r²SCAN predicts that the Hf primary knock-on atom (PKA) in HfO₂ (baddeleyite-type P2_1/c (a < b < c, β = 99°), 7-fold coordinated by O, 192 atoms, T = 0 K, PKA direction [-1 -0.09 0.02], 47° from the direction toward a bonded neighbour, passing 0.8 Å from the O atom 3.5 Å ahead, one run at E_PKA = 51.4 eV) (remark: not checked against measurements) has an excess potential energy ΔE_pot over the pristine lattice at the trajectory's highest-energy snapshot of 33.69 eV.

HSE06 on r²SCAN geometries predicts that the S primary knock-on atom (PKA) in WS₂ (2H polytype, 3 W bonds, 150-atom cell, 0 K, lattice relaxed with r2SCAN+rVV10, recoil direction [0.7 0.3 -1 0.48], 31° from a bond, straight path passing 0.8 Å from the S atom 4.4 Å ahead, single trajectory, initial kinetic energy 56.3 eV) (remark: not checked against measurements) has an excess potential energy ΔE_pot over the pristine lattice at the trajectory's highest-energy snapshot of 41.76 eV.

HSE06 on r²SCAN geometries gives the Sb primary knock-on atom (PKA) in Sb₂Te₃ (tetradymite-type host, struck atom bonded to 6 Te, 140-atom supercell, 0 K, lattice from r2SCAN+rVV10, kick about 3° from [000-1], 49° from a neighbour bond, straight-line path 2.3 Å from the Sb atom 4.0 Å ahead, one MD trajectory after a 5.76 eV recoil) (remark: not checked against measurements) an excess potential energy ΔE_pot over the pristine lattice at the trajectory's highest-energy snapshot of 4.49 eV.

r²SCAN molecular dynamics gives the O primary knock-on atom (PKA) in InGaZnO₄ (Ga/Zn-ordered layered cell with b shortest and c longest, coordinated by 2 Ga and 2 Zn, 182-atom cell, 0 K, kick direction [0.08 1 0.03], 40° off the closest bond direction, missing the O atom 3.2 Å downrange by 0.6 Å, one MD trajectory at 17.2 eV recoil energy) (remark: may be off, as a trajectory didn't conserve energy well; may depend on the k-points and the cell's size) an E_pot(t = 28.32 fs) − E_pot(perfect crystal) of 11.22 eV, an E_pot(t = 42.61 fs) − E_pot(perfect crystal) of 9.85 eV, an E_pot(t = 64.23 fs) − E_pot(perfect crystal) of 12.43 eV, an E_pot(t = 93.38 fs) − E_pot(perfect crystal) of 12.84 eV, an E_pot(t = 141.9 fs) − E_pot(perfect crystal) of 12.15 eV and an E_pot(t = 207.67 fs) − E_pot(perfect crystal) of 10.12 eV.